- amorphous In-Ga-O with In:Ga = 1:5, O atom (bonded to 3 Ga; 2.58 Å from the defect) at interstitial H (charge -1; as H on metal; nearest metals Ga at 1.5 Å, Ga at 2.2 Å, Ga at 2.6 Å, Ga at 3.2 Å and Ga at 3.3 Å): HSE06 on r2SCAN geometries (remark: such values missed their lab check; a learned potential made the glass; usually not the lowest form at this charge) electric quadrupole coupling constant C_Q of the O-17 nucleus -4.59 MHz
- non-crystalline In–Ga–Zn oxide with [In]:[Ga]:[Zn] = 2:1:1, O atom (bonded to 4 In; 2.69 Å from the defect) at interstitial H (charge -1; as a hydroxyl; nearest metals Zn at 2.6 Å, In at 2.7 Å, In at 3.0 Å, In at 3.1 Å and In at 3.1 Å): HSE06 on r2SCAN geometries (remark: such values missed their lab check; a learned potential made the glass; metals trap two of the electrons, and in HSE06 such forms are almost never as stable as charge +1; includes a lasting rearrangement of the glass) electric quadrupole coupling constant C_Q of the O-17 nucleus 3.36 MHz
- amorphous Ga-Zn oxide (Ga:Zn = 1:1), O atom (neighbours Ga at 1.88 Å (which has 4 O), Zn at 1.95 Å (4 O), Zn at 2.08 Å (4 O), Zn at 2.14 Å (4 O); 2.4 Å from the defect) at interstitial H (charge -1; as H on metal; nearest metals Zn at 1.6 Å, Zn at 1.8 Å, Ga at 3.1 Å, Ga at 3.1 Å and Zn at 3.3 Å): r2SCAN (remark: such values missed their lab check; a learned potential made the glass; usually not the lowest form at this charge) electric quadrupole coupling constant C_Q of the O-17 nucleus 3.55 MHz, EFG asymmetry parameter η 0.55
- amorphous In-Zn oxide (In:Zn = 2:1), O atom (bonded to 4 In at 2.08 to 2.33 Å), defect-free, quenched sample 4: LAK on r2SCAN geometries (remark: such values missed their lab check; a learned potential made the glass) electric quadrupole coupling constant C_Q of the O-17 nucleus 1.65 MHz